First-principles data

Calculations on rhombohedral AuAlSi2 (R-3m) with r²SCAN yield a mass density of 6.05 g/cc, a signed distance to the hull of all other phases (positive above) of 101 meV per atom, a cohesive energy (E_coh) of 4.19 eV/atom and a density of states at the Fermi level of 0.24 per eV per atom.

With r²SCAN, we obtain for monoclinic Ti6MnGe (P21/m) an atomic volume of 16 Å^3/atom.

Calculations on Fr4MnCl6 (I4/mmm) with r²SCAN+U+rVV10 yield a ΔEf of -2.1 eV/atom.

Calculations on rhombohedral Y2Mn3Ge (R-3m) with r²SCAN yield an atomic volume of 20 Å^3/atom.

Calculations on Sc2SnO5 (P-1) (no spin) with r²SCAN yield a ΔEf of -3.1 eV/atom.

With r²SCAN, we obtain for orthorhombic SrCdHf2O6 (Pmc21) an atomic volume of 13 Å^3/atom.

With r²SCAN+U, we obtain for trigonal MnSi2B2O8 (P-31c) an atomic volume of 10 Å^3/atom.

With r²SCAN+U+rVV10, we obtain for PbMnGeO4 (Pnma) a magnetization M of 0.0 μB per atom.

With r²SCAN, of the electrons alone, at long wavelengths, we obtain for monoclinic Mg2(BO3)(OH) (P21) a refractive index (RI) of 1.506 and an optical birefringence of 0.083.

With r²SCAN, we obtain for monoclinic BaSbTe3 (P21/m) a mass density of 5.77 g/cc, a cohesive energy (E_coh) of 3.17 eV/atom and a density of states at the Fermi level of 0.187 per eV per atom.

Calculations on a (211) slab of chalcopyrite zinc germanium diarsenide with r²SCAN+rVV10 yield a γ_surf of 0.9 J/m^2.

Calculations on a (001) slab of orthorhombic V7Tc7Ni3Al4B14 (Amm2) (non-spin-polarized) with r²SCAN yield a γ_surf of 2.4 J/m^2.

With r²SCAN, we obtain for monoclinic MgB13H11 (C2/m) a ΔEf of -0.2 eV/atom.

With r²SCAN+U, we obtain for monoclinic BaMnCrO6 (P21/c) a mass density of 4.17 g/cc and a signed distance to the hull of all other phases (positive above) of 72 meV per atom.

Calculations on orthorhombic Be4NiO5 (Pmn21) with r²SCAN+U yield a mass density of 3.94 g/cc and a signed distance to the hull of all other phases (positive above) of 30 meV per atom.

With r²SCAN, we obtain for cubic CuGaAl4O8 (F-43m) a ΔEf of -2.7 eV/atom.

Calculations on cubic CoNiPd2 (Fm-3m) with r²SCAN yield an atomic volume of 13 Å^3/atom.

Calculations on Mg4VO5 (I4/m) with r²SCAN+U yield a max. atomic moment of 2.20 Bohr magnetons, a saturation magnetization of 0.00 T and a min(E_non-FM) − EFM of -41 meV per magnetic atom.

With r²SCAN+rVV10, we obtain for trigonal SnC (tin monocarbide) (P-3m1) (remark: the magnetic order is undecided) an unsigned degree of spin polarisation at EF of 9 %.

Calculations on hexagonal ScAlCO (P63mc) with HSE yield a computed electronic band gap of 2.2 eV.

With GGA-PBEsol, we obtain for a (112) slab of orthorhombic Zr2Ir3Pt3 (Pmmm) a γ_surf of 2.5 J/m^2.

Calculations on trigonal BiSnTe3 (P-31m) with r²SCAN+rVV10 yield an atomic volume of 36 Å^3/atom.

When SrZrO3 (Pnma) is measured, the density is 5.48 g/cm³. Calculations on hexagonal SrZrO3 (strontium zirconium oxide) (P63/mmc) with r²SCAN yield a mass density of 4.81 g/cc.

With r²SCAN+rVV10, we obtain for TaNbSb2 (C2/m) a mass density of 9.96 g/cc, a signed distance to the hull of all other phases (positive above) of 89 meV per atom, a cohesive energy (E_coh) of 5.39 eV/atom and a density of states at the Fermi level of 0.47 per eV per atom.